Simulation summary

| formula | space group | system | theory | remark | result |
|---|---|---|---|---|---|
| gaseous TiF(OH)3 | - | name: fluorotrihydroxotitanium | binary-encounter-Bethe (BEB) theory on G0W0 levels//ωB97X-D3(BJ) | not checked against measurements | total electron ionization cross section at 15 eV 0.738 Å²; total electron ionization cross section at 20 eV 2.80 Å²; total electron ionization cross section at 30 eV 5.98 Å²; total electron ionization cross section at 50 eV 9.15 Å²; total electron ionization cross section at 70 eV 10.3 Å²; total electron ionization cross section at 100 eV 10.7 Å² |
| vapor-phase ligand metathesis of SiH₃Br with AlH₃ giving SiH₄ and AlH₂Br | - | - | CCSD(T)//ωB97X-D3(BJ) | not checked against measurements; its basis overbinds saddles with such heavy atoms, so the barrier is probably too low | enthalpy of the singlet transition state relative to the separated reactants at 298 K 5.5 kJ mol⁻¹ |
| formation of SiH₂(OH)₂ and H₂ from H₂O and SiH₃(OH) in aqueous solution | - | pure water as a continuum only, non-dissociated solutes at 1 mol/L | LC-ωPBE-D3(BJ)/SMD//B3LYP-D4 | checked against only a few measurements | ΔG_rxn at 25 °C -79.7 kJ mol⁻¹ |
| NiCl2 adsorbed on Ni-terminated δ-Ni2Si(100) (axes b < a < c) precovered with 11.5 H per nm² | - | 1.05 nm² cell | r²SCAN+rVV10//rev-vdW-DF2 | the same calculation in rev-vdW-DF2 missed its lab check on clean surfaces | adsorption energy, with more negative values meaning stronger binding -2.49 eV; adsorption energy difference from the bare surface (positive if weaker) 1.20 eV |
| a-In–Ga–Zn–O with cation ratio In:Ga:Zn = 1:3:6 | - | O atom (bonded to 4 Zn; 2.51 Å from the defect) at interstitial H (charge +1; as a hydroxyl; nearest metals Ga at 2.2 Å, Zn at 2.3 Å, Zn at 2.3 Å, Zn at 2.7 Å and Zn at 2.8 Å) | DFT-r2SCAN | such values missed their lab check; a learned potential made the glass; includes a lasting rearrangement of the glass | ¹⁷O C_Q 1.41 MHz; electric field gradient asymmetry parameter 0.58 |
| reaction CoCp(CO)2* → CoCp(CO)* + CO* on Co/Si-terminated CoSi(100) precovered with 15.4 H per nm² | - | slab cell with a surface area of 1.56 nm² | RPBE//rev-vdW-DF2 | the barrier may be too high, as the path starts above the reactants' lowest state | transition-state energy referenced to the vapor-phase reactant 1.22 eV; ETS(covered) − ETS(clean), both relative to the gas phase 1.48 eV |
| HfZrO4 | Pc | F on O's site next to Sc on Hf's site, polar orthorhombic phase, Hf and Zr in alternate (001) planes, charge -1, spin 1/2, on the O site with 2 Hf and 1 Zr at a mean 2.11 Å, about C1 symmetry, nucleus: Zr with 7 O at 2.06 to 2.26 Å, 3.52 Å from the atom with the most spin | DFT-HSE06 | hardly checked against measurements for such a metal; the orbital term is left out, and may be large; the isotropic part lacks core polarization | anisotropic component (A∥ − A_iso)/2 of the ⁹¹Zr hyperfine tensor 1.10 MHz |
| Mo at the coincidence-lattice interface between Cu(111) and Si-terminated 3C-SiC(111) | - | solute coverage 1 atom per 0.72 nm², 13:9 coincidence cell, 13.9° rotation, SiC strained -1.4% and -1.4% | RPBE | not checked against measurements; an idealized interface, with no sites tried inside the SiC | segregation energy at the preferred site with respect to the substitutional position in bulk Cu (negative = exothermic) -1.18 eV |
| reaction Si(CH3)(N(CH3)2)* → SiN(CH3)2* + CH3* on W(110) | - | - | RPBE//rev-vdW-DF2 | not checked against measurements | reaction energy at infinite separation of the adsorbed species -0.42 eV |
| In₂O₃ in the amorphous phase | - | O atom (of a hydroxyl; neighbours In at 2.23 Å (which has 7 O), In at 2.24 Å (6 O), In at 2.52 Å (5 O); H at 0.967 Å; 0.97 Å from the defect) at interstitial H (charge -1; as a hydroxyl; nearest metals In at 2.5 Å, In at 2.7 Å, In at 2.9 Å, In at 2.9 Å and In at 3.1 Å) | DFT-r2SCAN | not checked against measurements; a learned potential made the glass; the structure isn't a minimum in HSE06; it may ionize in a larger cell; metals trap two of the electrons, and in HSE06 such forms are almost never as stable as charge +1; without the cell's charged background, about 0.2 eV higher per unit of positive charge; with the core hole its sign may differ | O 1s XPS binding energy shift (initial-state approximation) referenced to the mean of all O sites in the defect-free film 0.51 eV; change in the atom's initial-state O 1s binding energy on introducing the defect 0.71 eV |
| alpha-Al2O3 | R-3c | Y on Al's site next to a vacancy of Al, charge -3, atom: Al with 6 O at 1.79 to 2.00 Å, 2.5 Å from the defect | r²SCAN ΔSCF | such values missed their lab check, which had only other elements | Al 2p binding energy shift with respect to the pristine bulk -1.63 eV; initial-state contribution to the Al 2p core-level shift relative to the perfect crystal -1.63 eV; screening contribution to the Al 2p binding-energy shift with respect to the pristine crystal 0.00 eV |
| Ag interstitial in a-Si₃N₄ | - | midgap Fermi level | DD-PBE0 on r²SCAN geometries | not checked against measurements; a learned potential made the glass; the guest binds to a flaw of the glass in some cells | equilibrium charge state 1 e |
| gallium nitride (GaN) | - | (V_Ga–B_Ga) defect complex, charge -1, C1 symmetry, local vibrational mode: the 4th highest of 6 found about its light atoms, in a phonon gap | DFT-r2SCAN | - | kinetic energy distribution (KED) fraction for the B atom in the defect 0.23; modal KE fraction (N neighbour, 1.64 Å from defect B) 0.19; modal KE fraction (N neighbour, 1.66 Å from defect B) 0.14; modal KE fraction (N neighbour, 1.68 Å from defect B) 0.13; modal KE fraction (N neighbour, 1.59 Å from defect B) 0.12; tilt of the defect B atom's oscillation direction away from the c-axis 54 deg |
| amorphous In-Ga oxide (In:Ga = 1:2) | - | In atom (bonded to 6 O; 3.47 Å from the defect) at an O vacancy holding one H (charge -1; as H on metal; the missing O was bonded to 1 In and 3 Ga; nearest metals Ga at 1.4 Å, Ga at 2.0 Å, Ga at 2.3 Å, In at 3.1 Å and Ga at 3.3 Å) | LAK on r²SCAN geometries | such values missed their lab check, which had only other elements; a learned potential made the glass; metals trap two of the electrons, and in HSE06 such forms are almost never as stable as charge +1 | ¹¹⁵In C_Q -213 MHz |
| gaseous TeHBr | - | name: bromohydridotellurium | G0W0@ωB97X-D3(BJ)//ωB97X-D3(BJ) | not checked against measurements | electron binding energy of occupied level 2, numbered downward from the highest with degenerate levels taken together 10.8 eV; electron binding energy of occupied level 3, numbered downward from the highest with degenerate levels taken together 11.5 eV; electron binding energy of occupied level 4, numbered downward from the highest with degenerate levels taken together 12.2 eV; electron binding energy of occupied level 5, numbered downward from the highest with degenerate levels taken together 13.5 eV; electron binding energy of occupied level 6, numbered downward from the highest with degenerate levels taken together 20.1 eV; electron binding energy of occupied level 7, numbered downward from the highest with degenerate levels taken together 24.5 eV |
| bare anatase TiO2(101) | - | F atom (in ClF2; bonded to Cl; F-Cl 1.73 Å) of reacted ClF3 (split into ClF2 (on O) and F (on Ti)), coverage 0.86 per nm² | r²SCAN on r²SCAN+rVV10 geometries | other products may be lower | ground-state Bader charge of F -0.46 e; q_Bader(F) with the core hole (hole charge included) 0.09 e; increase in the adsorbate's Bader electron population with the core hole (an overestimate of the charge transfer) 0.41 |
| clean Au(111) surface after uptake of 10.3 O atoms/nm² | - | 0.87 nm² slab cell | r²SCAN+rVV10 | a rebuilt layer, which a real surface needn't reach | average Bader charge on added O atoms coordinated to 3 Au -0.84 e; mean length of the O-Au bonds formed by added O with Au coordination number 3 2.052 angstrom |
| hexagonal SiC (4H, P6₃mc) with 1.3×10²¹ Be atoms/cm³ occupying 2.78% of the Si positions | - | neutral impurity under periodic boundary conditions, hexagonal-layer site surrounded by 4 C, site-symmetry group 3m, cell held at the undoped r2SCAN lattice, without spin-orbit coupling | LAK on r²SCAN geometries | not checked against measurements; another form is close in energy, and other methods may prefer it; one dopant per cell can't show mixed charge states | p/NA 2 |
| cyclo[CH(CH₃)CH₂CH₂CH₂CH₂]* on Ir(100) | - | - | rev-vdW-DF2 | this method missed its lab check | adsorption energy, with more negative values meaning stronger binding -0.83 eV; energy of formation from CH₄(g) and H₂(g) 3.17 eV |
| solution-phase oxidation by HO₂⁻ of the Ge–Si linkage in Ge(OH)F₂–SiH₃ (a cluster mimicking SiGe, with water as solvent) | - | 3 further explicit waters, etchant at 1 mol/L, a second alternative to the lowest path found, multistep oxidation | r²SCAN-D4/SMD//B3LYP-D4 | this method missed its lab check; ωB97M-V's barriers for Ge and SiGe are far above those from measured etch rates | largest free energy barrier at 25 °C measured from the reactants or any preceding minimum 111.7 kJ mol⁻¹ |
| the gas-phase ligand exchange Mo((CH3)3CN)2(N(CH3)2)2 + SiH2Cl2 → MoH((CH3)3CN)2(N(CH3)2) + SiHCl2N(CH3)2 | - | - | ωB97M-V//ωB97X-D3(BJ) | - | Eckart-barrier tunneling enhancement factor at the highest saddle point at 100 °C 1; Eckart-barrier tunneling enhancement factor at the highest saddle point at 200 °C 1; Eckart-barrier tunneling enhancement factor at the highest saddle point at 300 °C 1; Eckart-barrier tunneling enhancement factor at the highest saddle point at 400 °C 1 |
| a-In–Ga–Zn–O with cation ratio In:Ga:Zn = 5:1:3 | - | O atom (bonded to 4 In; 2.89 Å from the defect) at an O vacancy (charge 0; the missing O was bonded to 2 In and 2 Zn; nearest metals Zn at 1.6 Å, Zn at 1.7 Å, In at 2.0 Å, In at 2.3 Å and Ga at 3.3 Å) | LAK on r²SCAN geometries | such values missed their lab check; a learned potential made the glass; the structure isn't a minimum in HSE06 | ¹⁷O C_Q 2.96 MHz |
| low-cristobalite SiO₂(101) (single-silanol coverage: 4.9 nm⁻²) | - | band of the bend of OH bonded to Hf and Si (one mode per cell) at the reacting site before the step O-HfCl3* + H2Se → O-HfCl2(SeH)* + HCl (earlier: HfCl4 binds at O-H and loses Cl as HCl), 1.6 nm² per periodic cell | rev-vdW-DF2 | such values missed their lab check in r2SCAN+rVV10 | harmonic frequency 1118 cm⁻¹ |
| hexagonal hafnium diboride (HfB₂) | #191 | Ni diffusing by the vacancy mechanism, substituting for Hf, as a complex with a vacant Hf site | PBEsol on r²SCAN geometries | not checked against measurements; may not be converged with the cell's size | vacancy–solute binding energy, positive for attraction -0.28 eV |
| InGaZnO₄ in the amorphous phase | - | Ga atom (bonded to 4 O; 3.23 Å from the defect) at interstitial H (charge +1; as a hydroxyl; nearest metals Ga at 2.5 Å, Ga at 2.5 Å, In at 2.8 Å, In at 2.8 Å and Ga at 3.2 Å) | LAK on r²SCAN geometries | such values missed their lab check; a learned potential made the glass; includes a lasting rearrangement of the glass | NQCC C_Q for Ga-71 -32.0 MHz |
| β-gallium oxide | - | Ca_Ga, charge +1, spin 1, on the Ga site with 6 O at a mean 2.00 Å, about C1 symmetry, nucleus: Ga with 4 O at 1.81 to 1.88 Å, 3.59 Å from the atom with the most spin | DD-PBE0 on HSE06 geometries | the sign means little, as η is near 1 | ⁶⁹Ga quadrupole coupling constant -32.4 MHz |
| the reaction SiH3SiH2SiH2* → SiH3SiH2* + SiH2* on Si/Ti-terminated Ti5Si3(0001) | - | - | harmonic transition-state theory on r²SCAN+rVV10//rev-vdW-DF2 | the same calculation in rev-vdW-DF2 missed its lab check on barriers; run without spin, with rev-vdW-DF2's change with spin added; the program warned about an electronic state; an adsorbate has partly split; only an estimate, as no saddle converged | log10 k_fwd (s⁻¹) at 200 °C 4.7; log10 k_fwd (s⁻¹) at 300 °C 6.1; log10 k_fwd (s⁻¹) at 400 °C 7.2 |
| bare Ni(111) substrate | - | ordered monolayer of the phosphonic acid C11H26NO3P (R-PO(OH)2 → RPO3H* + ½ H2, R = 11-aminoundecyl), grafting density 3.21 molecules/nm², 1 per simulation cell | optB88-vdW on rev-vdW-DF2 geometries | this kind of calculation missed its lab check; such changes were mostly too negative; noisy by about 0.05 eV | overlayer-induced change in work function ΔW -1.46 eV |
| Au/Cu(100) (single adatom, 3% biaxial compression) | - | - | r²SCAN+rVV10 | - | energy change for site exchange with a surface atom 0.337 eV |
| Co(CO)₃(NO)* ⟶ Co(CO)₃* + NO* on Al/Co-terminated CoAl(110) with a C₂H₅ areal density of 3.3 per nm² | - | slab cell with a surface area of 0.91 nm² | harmonic transition-state theory on RPBE//rev-vdW-DF2 | the barrier may be too high, as the path starts above the reactants' lowest state; the program warned about an electronic state; may be too fast, as any rise to the separated fragments isn't counted | log10 k_fwd (s⁻¹) at 200 °C 6.5; log10 k_fwd (s⁻¹) at 300 °C 7.8; log10 k_fwd (s⁻¹) at 400 °C 8.6; log10(reaction probability per collision from the gas) at 300 °C, site blocking by the layer ignored -3.0 |
| tetragonal dititanium nitride (Ti₂N) | #136 | In diffusing by the vacancy mechanism, substituting for Ti, as a complex with a vacant Ti site | DFT-r2SCAN | - | In magnetic moment at the saddle point 0 μ_B; defect relaxation volume in the saddle-point configuration 4.3 Å3; shortest In-N interatomic distance at the saddle point 2.54 angstrom; shortest In-Ti interatomic distance at the saddle point 2.66 angstrom |
| pristine (101̄0)-oriented slab of wurtzite-phase ZnO | - | surface Zn atom (bonded to 3 O, and to S of the adsorbate; 0.2 Å above the adsorbate-free surface's top heavy atom) beside reacted EtSH (split into C2H5S (on Zn) and H (on O)), 0.75 nm⁻² coverage | HSE06 ΔSCF on r²SCAN+rVV10 geometries | its lab check passed, but had no case like this; other products may be lower | Zn 2p3/2 binding energy shift relative to the substrate peak -0.16 eV |